Computed values

Task: estimate the PET-OMat-S (machine-learned potential) result for RuCoIr2Si8 in P2/m, #10.
Answer: min. optical phonon freq. at Γ (imag. as negative) 56.48 1/cm